Calculated properties

Compound	Symmetry	Method	DD-r2SCANH minimum direct gap minus fundamental gap [eV]
Cd2 Cu2 In3 Li1 Se8	Pmm2, no. 25	DD-r2SCANH with spin-orbit coupling	0.00
Al2 O6 W1	P42/mnm, no. 136	DD-r2SCANH with spin-orbit coupling	0.00